crystal & space group & theory & remark & result \\
\hline
Pt5NiZn4 & P4/mmm & AM05 & - & DOS near E$_F$ (about ±0.2 eV) 0.588 states/eV per atom; largest on-site spin moment 0.604 Bohr magnetons \\
Zr8C4N & P-4m2 & SCAN & doubtful: it includes the strain energy of another functional's geometry & enthalpy of formation -0.97 eV atom⁻¹ \\
RuIrO$_3$ & Pm$\bar{3}$m & PBEsol & doubtful & enthalpy of formation 0.37 eV atom⁻¹ \\
Ga5AlP3As3 & P3m1 & PET-OMAD-S (machine-learned potential) & - & volume per atom 21.4 Å³/atom \\